DFT results

NH₂/NH-terminated amorphous Si₃N₄ (4.3 NH₂/nm², 4.3 NH/nm²), Mo(CO)6 adsorbed on a full inhibitor layer of pivalic acid (bound by tBuCOOH + NH2* → C5H9O2* + NH3; 3.4 per nm²), less one molecule per cell,, 1.16 nm² cell | r2SCAN+rVV10 (remark: one patch of a glass that a learned potential made; the slab has a lower form) | d(O_ads–H_surf), shortest 2.38 angstrom | z-position of the precursor Mo relative to the top heavy atom of the undisturbed layer 0.9 angstrom | Q_Bader(adsorbate) -0.03 e
amorphous SiO₂ film surface with an areal OH density of 4.1/nm², HCOOH adsorbed, 1.45 nm² cell | r2SCAN+rVV10 (remark: one patch of a glass that a learned potential made; the slab has a lower form) | d(O_ads–H_surf), shortest 1.73 angstrom | d(H_ads–O_surf), shortest 1.77 angstrom | Q_Bader(adsorbate) 0.01 e
amorphous Al₂O₃ film surface with an areal OH density of 7.2/nm², tricarbonyl(cycloheptatriene)molybdenum adsorbed on a full inhibitor layer of (dimethylamino)trimethylsilane (bound by SiMe3(NMe2) + H* → SiC3H9* + C2H7N; 2.7 per nm²), 1.11 nm² cell | r2SCAN+rVV10 (remark: one patch of a glass that a learned potential made; the slab has a lower form) | d(O_ads–H_surf), shortest 1.95 angstrom | z-position of the precursor Mo relative to the top heavy atom of the undisturbed layer 1.5 angstrom | Q_Bader(adsorbate) -0.02 e